slab model of the orthorhombic Pca21 ZrO2 (001) surface (free-standing, 6 cation layers), polar direction [001], 1×2 periodicity, adsorbed F⁻ (positive face) and F substituting for lattice O (negative face), each at 3 per 53 Å² cell | r²SCAN+rVV10 (remark: not checked against measurements) | avg. F bond length (F CN = 2, positive polar face) 2.18 angstrom | average Bader charge of 2-fold coordinated F on the positive polar surface -0.77 e | avg. O bond length (O CN = 2, positive polar face) 1.98 angstrom | average Bader charge of 2-fold coordinated O on the positive polar surface -1.25 e | avg. O bond length (O CN = 3, positive polar face) 2.08 angstrom | average Bader charge of 3-fold coordinated O on the positive polar surface -1.30 e